Computed values

Within r²SCAN, an O atom (bonded to 1 In and 2 Ga at 1.81 to 2.06 Å) in In-Ga-Zn oxide (amorphous, 2:3:1 metal atomic ratio) (pristine, quenched model 3) (remark: such values missed their lab check; a learned potential made the glass) is found to have a quadrupole coupling C_Q of ¹⁷O of 6.04 MHz and a field-gradient asymmetry η of 0.18.